## BaClNSr [R3m]
r2SCAN+rVV10 results
net moment: 0.0 μB/atom

## BBe4Li7Si3 [P-43m]
r²SCAN results
net moment: 0.0 μB/atom

## PdSiSe [Pca21]
r²SCAN results
net moment: 0.0 μB/atom

## AlIr2Zn [Fm-3m]
r²SCAN results
net moment: 0.0 μB/atom

## BaO3Po [P4/mbm]
HSE06 results
net moment: 0.0 μB/atom

## WCI2 [Imm2]
r2SCAN+rVV10 results
net moment: 0.0 μB/atom

## Br2GeIRb [Pmc21]
r2SCAN+rVV10 results
net moment: 0.0 μB/atom

## F4H3K [R-3c]
r²SCAN results
net moment: 0.0 μB/atom